Calculated properties

Fe4ZnGa in C2/m
functional: r²SCAN
net magnetic moment: 1.60 μB per atom

BiAlB$_{2}$O$_{6}$ in R$\bar{3}$c, rhombohedral
functional: r²SCAN
formation energy: -2.47 eV per atom

IrOs2O6 in P42/mnm
functional: r²SCAN
computed band gap: 0.00 eV

SrCu6In6 in Immm
functional: r²SCAN
volume: 18.0 Å³ per atom

GaInTi$_{6}$ in P$\bar{6}$m2, hexagonal
functional: r²SCAN
formation energy: -0.25 eV per atom

N$_{2}$H$_{8}$ThW$_{6}$S$_{20}$Br$_{8}$Cl$_{6}$ in P$\bar{1}$, triclinic
functional: HSE06+D3
volume: 21.2 Å³ per atom

W$_{6}$TaKSi$_{6}$N$_{18}$ in C2/m, monoclinic
functional: r²SCAN
formation energy: -1.01 eV per atom

Al$_{3}$AgAsPS$_{2}$ in Pmc2$_{1}$, orthorhombic
functional: r²SCAN
holes' distance to the next band at their edge: 0.09 eV
holes' least distance to the next band, among the states near their edge: 0.06 eV
distance from the holes' edge to the other spin's: 0.00 eV